ScIn3N4 (P-43m) was studied in LDA, where its energy of mixing from ScN and InN in the F-43m structure equals 5.944 meV/atom.